Simulation summary

[rev-vdW-DF2] Si adatom on Nb(110), lowest-energy site at a coverage of 1.6 Si/nm²: z(Si) − z(top atoms of clean surface) = 1.69 Å, nearest-neighbor Si–Nb distance = 2.49 Å, Bader charge of the silicon atom = -0.65 e